{"compound": "Na2PdP2", "space_group": "Cmcm", "method": "r²SCAN+rVV10", "density [g/cm³]": 3.41, "cohesive energy [eV/atom]": 3.28}